DFT results

WC gives HfTi$_2$VO$_8$ (space group Cm, monoclinic) a magnetic moment of 0.1 Bohr magnetons per atom.